First-principles data

crystal; case; functional; remark; quadrupole coupling C_Q of ⁷¹Ga [MHz]
InGaZnO4 (amorphous); "Ga atom (bonded to 4 O; to 5 O without the defect; 3.92 Å from the defect) at interstitial H (charge +1; as a hydroxyl; nearest metals Zn at 2.2 Å, Zn at 2.4 Å, In at 2.5 Å, Ga at 2.7 Å and Ga at 2.8 Å)"; HSE06 on r2SCAN geometries; "such values missed their lab check; a learned potential made the glass; the sign means little, as η is near 1"; -11.7